First-principles data

| crystal | space group | system | method | surface energy [J/m2] |
|---|---|---|---|---|
| Sc4BBi2 | I4/mmm, no. 139 | (101) facet, terminated by half a plane of Sc, with Bi beneath | r2SCAN | 1.20 |
| antifluorite magnesium germanide | - | (110) facet, terminated by half a plane of Mg2Ge, with Mg2Ge beneath | r2SCAN | 0.84 |
| thenardite (Na2SO4) | Fddd | (111) surface, ending in Na over O | r2SCAN | 0.36 |
| CaY2S4 | Pnma | (001) surface, ending in S over Y | r2SCAN | 0.50 |
| zinc-blende GeSi | F-43m | (110) surface, ending in GeSi over GeSi | r2SCAN | 1.44 |
| A15 trivanadium silicide | - | (110) facet, terminated by half a plane of V, with V and Si beneath | r2SCAN | 2.73 |
| rhodonite (manganese metasilicate) | - | (01-1) facet, terminated by half a plane of O, with Mn (out of MnO), O (out of MnO), half a plane of O and Si beneath | r2SCAN+U | 0.69 |
| CuIn | P6/mmm, no. 191 | (0001) facet, terminated by half a plane of In, with Cu3In beneath | r2SCAN | 0.87 |
| TmCuSi | P63/mmc, no. 194 | (10-10) facet, CuSi-terminated, with 2 Tm beneath | r2SCAN | 2.03 |
| barium hydroxide iodide | Pnma, no. 62 | (101) facet, I-terminated, with H beneath | r2SCAN+rVV10 | 0.30 |
| SrMgAsF | P4/nmm, no. 129 | (101) facet, Sr-terminated, with MgF beneath | r2SCAN | 0.74 |
| Ca2Fe2Ge2C | C2/m | (20-1) surface, ending in Ge over Fe | r2SCAN | 1.38 |
| scheelite-type potassium pertechnetate | - | (110) facet, O-terminated, with O beneath | r2SCAN | 0.25 |
| K2SnCl4·H2O | Pnma | (001) surface, ending in half a plane of Cl over H (out of HO), Sn, O (out of HO), H, half a plane of Cl, 2 K, 2 Cl, 2 Cl, 2 K, 2 Cl, H, HO, Sn, Sn, HO, H, 2 Cl and 2 K | r2SCAN | 0.21 |
| Ba3P14 | P21/c, no. 14 | (010) facet, terminated by half a plane of Ba, with P beneath | r2SCAN | 0.40 |
| antiperovskite MgNi3C | - | (111) facet, terminated by half a plane of C, with MgNi3 beneath | r2SCAN | 1.94 |
| tin tetrafluoride | I41/amd, no. 141 | (101) facet, F-terminated, with F and 2 F beneath | r2SCAN | 0.18 |
| Ba3Ga10GeO20 | C2/m, no. 12 | (100) facet, terminated by 2 O, with Ba beneath | r2SCAN | 1.24 |
| calcium gallate | Pna21, no. 33 | (110) facet, terminated by half a plane of O, with 2 O and Ga beneath | r2SCAN | 0.93 |
| Ba2BiAlS5 | Cmc21 | (100) surface, ending in Ba2BiAlS5 over Ba2BiAlS5 | r2SCAN+rVV10 | 0.77 |
| BaLa2NiO5 | Immm, no. 71 | (011) facet, terminated by half a plane of Ba, with O beneath | r2SCAN+U | 0.89 |
| Mn3Fe4V6O24 | P-1, no. 2 | (01-1) facet, O-terminated, with half a plane of Mn2O2 and VO2 beneath | r2SCAN+U | 0.78 |
| In2Te | P-3m1, no. 164 | (0001) facet, In-terminated, with Te beneath | r2SCAN+rVV10 | 0.46 |
| Bi3ScO6 | R-3, no. 148 | (11-20) facet, Bi-terminated, with O beneath | r2SCAN | 0.30 |
| BaNi2Ge | Pmmn | (010) surface, ending in Ni over BaGe | r2SCAN | 1.18 |
| tetradymite-type Sb2Te2Se | R-3m, no. 166 | (0001) facet, Te-terminated, with Sb beneath | r2SCAN+rVV10 | 0.16 |
| RhZn13 | C2/m | (001) surface, ending in half a plane of Zn over Zn and 2 Zn | r2SCAN | 0.99 |
| Zr3CN2 | P-3m1, no. 164 | (0001) facet, terminated by half a plane of Zr, with N beneath | r2SCAN | 3.01 |
| TaTe3 | Cmcm, no. 63 | (010) facet, Te-terminated, with 2 Te beneath | r2SCAN+rVV10 | 0.24 |
| Fe3Ni2 | Immm, no. 71 | (001) facet, Fe-terminated, with Ni, Fe and Ni beneath | r2SCAN | 2.39 |
| rocksalt scandium phosphide | - | (111) facet, terminated by half a plane of P, with Sc beneath | r2SCAN | 2.12 |
| full-Heusler Ru2TiGe | - | (111) facet, terminated by half a plane of Ti, with Ru beneath | r2SCAN | 2.93 |